{"formula": "Pd on Pd(100), at 480 K and 0.1 ML/s", "xc": "PBE", "terrace diffusion barrier Ed [eV]": 0.730}